Al₃GaBP₅ (Cm, no. 8)
functional: PBEsol
average electron effective mass: 0.34 m_0

Zn₂PCl (I-42d, no. 122)
functional: PBEsol+D3(BJ)
average electron effective mass: 0.18 m_0

SnSe (P2₁/m, no. 11), 2D sheet, 1-layer
functional: LDA
remark: doubtful: the cells may differ in a second way, such as a distortion that only some of them made, so their differences needn't come from the stated change
average electron effective mass: 0.07 m_0

Cs4Mg2SnSi (Amm2)
functional: vdW-DF
remark: doubtful: the gap is so narrow that the bands may be inverted
average electron effective mass: 0.14 m_0

AgLiCdSiSe₂S₂ (P1, no. 1)
functional: optB86b-vdW
average electron effective mass: 0.21 m_0

Ge4SSe3 (P21/m), sheet, 1 layer
functional: rVV10
remark: doubtful
average electron effective mass: 0.20 m_0

InAl₄AsSb₄ (R3m, no. 160)
functional: HISS
average electron effective mass: 0.14 m_0

Pb₂CdSTe₂ (P-3m1, no. 164)
functional: vdW-DF-cx
average electron effective mass: 0.19 m_0

CsK₂CdF₅ (Immm, no. 71)
functional: r2SCAN
average electron effective mass: 0.54 m_0

YNbSe₄ (I4₁/a, no. 88)
functional: vdW-DF
average electron effective mass: 1.04 m_0

SnHgSe₂ (R3m, no. 160)
functional: r2SCAN+D3(BJ)
average electron effective mass: 0.31 m_0

GeI₂ (R-3m, no. 166)
functional: HISS
average electron effective mass: 0.30 m_0

Ba₄AuPTeS (Pm, no. 6)
functional: PBEsol
remark: doubtful: the gap is so narrow that the bands may be inverted
average electron effective mass: 1.12 m_0

Ca2NbN3 (C2/c)
functional: r2SCAN
average electron effective mass: 0.54 m_0

GaCl (C2/m, no. 12)
functional: HSE06+D3
average electron effective mass: 0.57 m_0

Na3Sr3Sb2Bi (P-62m)
functional: MS1
average electron effective mass: 0.12 m_0

Ga₄AlP₃Sb₂ (Cm, no. 8)
functional: r2SCAN
average electron effective mass: 0.24 m_0

Rb₃TaSe₂Po₂ (Fmm2, no. 42)
functional: PBEsol
average electron effective mass: 0.90 m_0

Pb₅CdS₆ (P-3m1, no. 164)
functional: MS-PBEl
remark: doubtful
average electron effective mass: 0.27 m_0

Ba₄Sr₂N₃H₃ (C2/m, no. 12)
functional: PBEsol
remark: doubtful
average electron effective mass: 0.53 m_0

CaZrAsPO₈ (Cm, no. 8)
functional: PBEsol
average electron effective mass: 1.12 m_0

InPbClI₂ (Cmcm, no. 63)
functional: r2SCAN+rVV10
average electron effective mass: 0.42 m_0

ordered In₀.₂Al₀.₈Sb (I-4m2, no. 119)
functional: MGGAC
remark: doubtful
average electron effective mass: 0.33 m_0

Sr₄Ca₂SnGeTe₈ (C2/m, no. 12)
functional: r2SCAN
remark: doubtful
average electron effective mass: 0.27 m_0

V₂O₅ (P2₁/c, no. 14)
functional: rVV10
average electron effective mass: 0.96 m_0

Li3AgBi4Zr2O8Se4 (C222)
functional: r2SCAN
average electron effective mass: 0.25 m_0

Mg₅CdSSe₅ (P31m, no. 157)
functional: HLE17
average electron effective mass: 0.27 m_0

CsRbInBiI₆ (F-43m, no. 216)
functional: r2SCAN
average electron effective mass: 0.10 m_0

In4Te3S (Fmm2)
functional: HISS
average electron effective mass: 0.43 m_0

BaAu₂GeTe₄ (I222, no. 23)
functional: r2SCAN+SOC
remark: doubtful: the gap is so narrow that the bands may be inverted
average electron effective mass: 0.36 m_0

BaSrPbV2O8 (R3m)
functional: WC
average electron effective mass: 0.93 m_0

KTlS (P21/m)
functional: HSE06
remark: doubtful
average electron effective mass: 0.43 m_0